r²SCAN+rVV10 run on a-C:H (9 at.% H, 2.375 g/cc) (remark: a learned potential made the glass; this method failed its lab check; its conductivities tend to be low) finished: kAF (T = 100 K) = 0.419 W/(m K), kAF (T = 150 K) = 0.768 W/(m K), kAF (T = 200 K) = 1.12 W/(m K), kAF (T = 250 K) = 1.44 W/(m K), kAF (T = 400 K) = 2.13 W/(m K), kAF (T = 500 K) = 2.40 W/(m K)
r²SCAN+rVV10 run on a-LiTaO (atomic ratio Li:Ta:O = 20:20:60) (remark: a learned potential made the glass; this method failed its lab check; its conductivities tend to be low) finished: kAF (T = 100 K) = 0.344 W/(m K), kAF (T = 150 K) = 0.487 W/(m K), kAF (T = 200 K) = 0.592 W/(m K), kAF (T = 250 K) = 0.668 W/(m K), kAF (T = 400 K) = 0.794 W/(m K), kAF (T = 500 K) = 0.834 W/(m K)
r²SCAN+rVV10 run on amorphous zirconium silicon aluminum oxide (Si/(Zr+Si+Al) = 0.21, Al/(Zr+Si+Al) = 0.07) (remark: a learned potential made the glass; this method failed its lab check; its conductivities tend to be low) finished: kAF (T = 100 K) = 0.462 W/(m K), kAF (T = 150 K) = 0.656 W/(m K), kAF (T = 200 K) = 0.794 W/(m K), kAF (T = 250 K) = 0.892 W/(m K), kAF (T = 400 K) = 1.05 W/(m K), kAF (T = 500 K) = 1.10 W/(m K)
r²SCAN+rVV10 run on amorphous Zr36Hf26Nb23Sr15 oxide (remark: a learned potential made the glass; this method failed its lab check; its conductivities tend to be low) finished: kAF (T = 600 K) = 0.944 W/(m K)